DFT-HSE06 run on PtTe (R-3m), Ge substitutional on Pt, 1 out of 14 (remark: doubtful: it includes the strain energy of another functional's geometry) finished: substitution energy E_sub = 1.41 eV
LAK run on CrRh (P4/mmm), Co substituting for Rh, 1 in 16 (remark: doubtful: it includes the strain energy of another functional's geometry) finished: substitution energy E_sub = 0.76 eV